Computed values

a Sr3CaHf4O12(10-1) slab (Pm) was studied in DFT (r2SCAN), where its specific surface energy equals 1.33 J m-2. Within DFT (r2SCAN), ZrCu8Cd3 (R3m) is found to have an average volume per atom of 14.3 A^3/atom. zircon-type TbPO4 was studied in hybrid DFT (HSE06) (remark: 4f levels left out), where its calculated Eg^dir equals 7.98 eV and its calculated E_gap with SO coupling equals 7.86 eV. Within DFT (r2SCAN), Ca2Pt2Ag (Immm) is found to have a magnetization M of 0.00 μB per atom. SrTi(BO3)2 (R-3) was studied in hybrid DFT (HSE06), where its formation enthalpy equals -2.93 eV atom⁻¹. Within DFT (r2SCAN), a sulfur interstitial defect in MgZr2N (R-3m) is found to have a single-atom sulfur binding energy in the host of 2.42 eV, a volume occupied by a single inserted S atom of 7.0 Å^3 and a change in total magnetic moment of the cell on adding one S atom of 0.00 μ_B. GeSi2O6 (C2) was studied in hybrid DFT (HSE06), where its calculated Eg^dir equals 6.99 eV, its calculated E_gap with SO coupling equals 6.79 eV, its ρ_calc equals 3.11 g/cc and its formation energy with respect to competing phases equals 18 meV per atom. YScSi2O7 (C2) was studied in DFT (r2SCAN), where its shear modulus G equals 68 GPa and its Young's modulus E equals 178 GPa.